Calculated properties

HSE06 hybrid DFT predicts that rhombohedral RaBaZrPoO₆ (R3) has a computed band gap of 3.9 eV. HSE06 hybrid DFT gives LiBaP7 (R3m) a computed band gap of 2.1 eV. r2SCAN meta-GGA gives monoclinic RbSrF₃ (P2₁/m) a computed band gap of 5.9 eV. HSE06 hybrid DFT predicts that monoclinic BeB₂O₄ (Pc) has a computed Eg^dir of 10.48 eV.